Calculated properties

We ran MACE-MPA-0 (machine-learned potential) on Ti<sub>2</sub>WCr<sub>3</sub> (P4/mmm, #123) and found that its atomic volume is 14.1 Å3/atom.
We ran PBEsol+DMFT on a neutral Cr-site vacancy (6-fold site) in MgCr<sub>5</sub>S<sub>8</sub> (I-4m2, #119) (28-atom supercell) and found that its largest long-lived d-shell local moment in the paramagnetic state is 3.481 μB and its largest unscreened (instantaneous) d-shell local moment is 3.692 μB.